We ran DFT-PBE on a neutral Cr vacancy in zinc chromite in I4₁/amd, no. 141 (cell size N_atoms = 28) and found that its total magnetic moment per cell is 2.003 μ_B and its largest single-site spin moment (m_max) is 2.712 μ_B.
When a F dopant on an O site in hexagonal lithium peroxide in P6₃/mmc, no. 194 (substitution level 1/16) is calculated with DFT-PBE, the total magnetic moment per cell is 1 μ_B and the largest single-site spin moment (m_max) is 0.246 μ_B.
When neutral interstitial N in boron nitride in P-6m2, no. 187 (cell size N_atoms = 48) is calculated with rev-vdW-DF2, the total magnetic moment per cell is 1 μ_B and the largest single-site spin moment (m_max) is 0.135 μ_B.
We ran SCAN on a neutral O vacancy (next to 1 W) in MoWO₆ in P4mm, no. 99 (cell size N_atoms = 32) (remark: doubtful: the moment doesn't fit the electron count, so bands are partly filled on this k-mesh) and found that its total magnetic moment per cell is 0.610 μ_B and its largest single-site spin moment (m_max) is 0.186 μ_B.
When a neutral Mg vacancy in magnesium oxide (cell size N_atoms = 32) is calculated with r2SCAN+D4, the total magnetic moment per cell is 1.999 μ_B and the largest single-site spin moment (m_max) is 0.180 μ_B.
We ran DFT-PBEsol on a neutral Al vacancy (4-fold site) in sillimanite (Al₂SiO₅) (cell size N_atoms = 32) and found that its total magnetic moment per cell is 2.999 μ_B and its largest single-site spin moment (m_max) is 0.639 μ_B.
We ran HSE06+D3(BJ) on a neutral In vacancy in indium arsenide (cell size N_atoms = 32) (remark: doubtful) and found that its total magnetic moment per cell is 3 μ_B.
When a neutral Cs vacancy in vacancy-ordered double perovskite Cs2SnCl6 in Fm-3m (36-atom cell) is calculated with r2SCAN+D3(BJ) (remark: doubtful), the total magnetic moment per cell is 1 μ_B.
When a C dopant on a N site in ScGaN₂ in R-3m, no. 166 (substitution level 1/14) is calculated with DFT-PBEsol (remark: doubtful), the total magnetic moment per cell is 0.379 μ_B and the largest single-site spin moment (m_max) is 0.048 μ_B.
When a neutral As vacancy in BaAgAs in P6₃/mmc, no. 194 (cell size N_atoms = 24) is calculated with HSEsol (remark: doubtful), the total magnetic moment per cell is 0.500 μ_B and the largest single-site spin moment (m_max) is 0.032 μ_B.
We ran DFT-PBE on a Te dopant on an I site (next to 2 Cd) in CdMgBr₂I₂ in Pmm2, no. 25 (substitution level 1/8) and found that its total magnetic moment per cell is 1 μ_B and its largest single-site spin moment (m_max) is 0.354 μ_B.
When a neutral Si vacancy in Si2GeO6 in C2 (36-atom cell) is calculated with DFT-PBE, the total magnetic moment per cell is 2 μ_B and the largest single-site spin moment (m_max) is 0.545 μ_B.
We ran DFT-r2SCAN on As substituting for C (site 3 of 10) in TiSiC2 in Cm (1 in 20) and found that its total magnetic moment per cell is 1 μ_B and its largest single-site spin moment (m_max) is 0.110 μ_B.
When a F dopant on an O site (site 2 of 3) in Li₅TaO₅ in C2/m, no. 12 (10% F substitution) is calculated with DFT (LDA) (remark: doubtful), the total magnetic moment per cell is 0.242 μ_B and the largest single-site spin moment (m_max) is 0.087 μ_B.
We ran DFT-PBEsol on Au substituting for Mg (site 3 of 3) in Mg5ZnO6 in C2/m (10% Au) and found that its total magnetic moment per cell is 0.999 μ_B and its largest single-site spin moment (m_max) is 0.449 μ_B.
We ran rVV10 on a N dopant on an O site (site 10 of 12) in WMo₃O₁₂ in Pm, no. 6 (4.17% N substitution) and found that its total magnetic moment per cell is 1 μ_B and its largest single-site spin moment (m_max) is 0.520 μ_B.
We ran revPBE on a neutral P-on-Ga antisite (next to 4 P) in Ga₂PAs in F-43m, no. 216 (cell size N_atoms = 32) (remark: doubtful) and found that its total magnetic moment per cell is 0.189 μ_B and its largest single-site spin moment (m_max) is 0.022 μ_B.
When a neutral H interstitial in FeNbS₄ in P-6m2, no. 187 (cell size N_atoms = 24) is calculated with HSEsol, the total magnetic moment per cell is 12.11 μ_B and the largest single-site spin moment (m_max) is 3.045 μ_B.
We ran DFT-PBE on a C dopant on a N site (site 2 of 4) in alpha-silicon nitride in P31c, no. 159 (substitution level 1/16) (remark: doubtful) and found that its total magnetic moment per cell is 0.500 μ_B and its largest single-site spin moment (m_max) is 0.197 μ_B.
When a neutral I vacancy in a sheet of germanium diiodide (cell size N_atoms = 36) is calculated with rSCAN, the total magnetic moment per cell is 1 μ_B and the largest single-site spin moment (m_max) is 0.056 μ_B.
We ran PBE+rVV10L on Cl substituting for O (site 1 of 3) in ScLuAl2O6 in P-3m1 (1 in 18) and found that its total magnetic moment per cell is 0.939 μ_B and its largest single-site spin moment (m_max) is 0.226 μ_B.
We ran DFT-PBE on a neutral Zn vacancy in BeZnO₂ in I-42d, no. 122 (cell size N_atoms = 32) and found that its total magnetic moment per cell is 2 μ_B and its largest single-site spin moment (m_max) is 0.356 μ_B.
When an In dopant on a Mo site (next to 5 S and 1 Se) in W₂Mo₂S₅Se₃ in Cm, no. 8 (substitution level 1/4) is calculated with PBE+D3(BJ) (remark: doubtful), the total magnetic moment per cell is 0.080 μ_B and the largest single-site spin moment (m_max) is 0.024 μ_B.
When a neutral Ga vacancy (site 2 of 2) in Sc₃Ga₂AlN₆ in Cm, no. 8 (cell size N_atoms = 36) is calculated with PBEsol0 (remark: doubtful), the total magnetic moment per cell is 1 μ_B.